Simulation summary

formula & system & method & remark & core-level Y 3d5/2 binding energy (from the vacuum level of the adsorbate-free surface, calibrated to one measured line) [eV] \\
\hline
hydroxylated bixbyite Y2O3(111), with 3.1 bridging OH per nm² & surface Y atom (bonded to 5 O, and to O of the adsorbate; 1.5 Å below the adsorbate-free surface's top heavy atom; one of 2 alike) beside reacted acetic acid (split into C2H3O2 (on Y) and H (on O)), coverage 0.52 per nm² & HSE06 ΔSCF on r2SCAN+rVV10 geometries & its lab check passed, but had no case like this; its calibration, in a metal, may not carry over; other products may be lower; less sure for a transition metal in a compound & 160.62 \\